With PBEsol on HSE06 geometries, we obtain for C on O's site next to La on Zr's site in monoclinic ZrO2 [P21/c] (charge 0, spin 1/2, on the O site with 4 Zr at a mean 2.21 Å, about C1 symmetry, nucleus: Zr with 6 O at 2.02 to 2.39 Å and 1 C at 2.15 Å, 2.15 Å from the atom with the most spin) (remark: the isotropic part is numerically unsure by about 3 MHz; the isotropic part lacks core polarization) an isotropic hyperfine parameter a for zirconium-91 of 9.28 MHz.